Computed values

Q: What does r²SCAN+rVV10 with HSE06 band edges give for rhombohedral cadmium cyanamide (01-12)/titanium dioxide (101) [P42/mnm], coincidence cell 2?
A: The valence-band edge of CdCN2 above that of TiO2 is 0.896 eV and the conduction-band edge of CdCN2 above that of TiO2 is 1.12 eV.